According to r²SCAN, SnCuLaS₃ [Pnma] has a formation energy per atom of -1.25 eV/atom.

According to r²SCAN, InTiHf₂ [P4/mmm] has a formation energy per atom of -0.17 eV/atom.

According to r²SCAN+U, Rb4NpPu3O12 [I4/mmm] has a formation energy per atom of -2.81 eV/atom.

According to r²SCAN+rVV10, Zr₂Cs₃I₉ [P6₃/mmc] has a formation energy per atom of -1.43 eV/atom.

According to r²SCAN+rVV10, FrYZnSe3 [Cmcm] has a formation energy per atom of -1.64 eV/atom.

According to r²SCAN, GaFe₈Ge₂ [Immm] has a formation energy per atom of 0.01 eV/atom.

At the r²SCAN level, Li2Ca3NpO6 [C2/m] shows a formation energy per atom of -2.96 eV/atom.

At the r²SCAN level, SnNaF₅ [C2/c] shows a formation energy per atom of -2.83 eV/atom.